DFT results

| Compound | Space group | Functional | Result | experiment |
|---|---|---|---|---|
| Pt2AlIBr6 | P-1 | r2SCAN+D4 | density 5.13 g/cm3; decomposition energy ΔEd (compound minus competing phases) 55 meV atom⁻¹ | - |
| Dy2TeS2 | P-3m1 | r2SCAN | density 6.49 g/cm3; decomposition energy ΔEd (compound minus competing phases) 19 meV atom⁻¹ | - |
| BaSi2O2N2 | Cmc21 | r2SCAN+rVV10 | density 4.59 g/cm3; decomposition energy ΔEd (compound minus competing phases) -8 meV atom⁻¹; cohesion energy 6.23 eV/atom | - |
| barium fluorogermanate | R-3m | r2SCAN | density 4.85 g/cm3; decomposition energy ΔEd (compound minus competing phases) -123 meV atom⁻¹; cohesion energy 4.74 eV/atom | density = 4.56 g/cm³ |
| V3O2 (vanadium oxide) | P4/nmm | r2SCAN | density 5.89 g/cm3; cohesion energy 5.71 eV/atom | - |
| Ni2Co2O5 (nickel cobalt oxide) | C2/m | r2SCAN+U | density 5.85 g/cm3; decomposition energy ΔEd (compound minus competing phases) 86 meV atom⁻¹ | - |
| W2Ni3Si (tungsten nickel silicide) | P63/mmc | PBE | density 12.88 g/cm3; decomposition energy ΔEd (compound minus competing phases) 6 meV atom⁻¹; cohesion energy 6.23 eV/atom; electronic density of states at the Fermi level N(EF) 1.08 per eV per atom | - |
| KVHCl2 | Cmcm | r2SCAN+rVV10 | density 2.64 g/cm3; decomposition energy ΔEd (compound minus competing phases) 85 meV atom⁻¹; cohesion energy 3.63 eV/atom | - |